RbK3(SeS)(CO3) (P3m1) was studied in HSE06, where its calculated minimum direct energy gap equals 3.02 eV and its calculated E_gap with SO coupling equals 2.94 eV. Bi3Fe2SbO10 (Pnnm) was studied in r2SCAN+U+rVV10, where its calculated minimum direct energy gap equals 2.11 eV.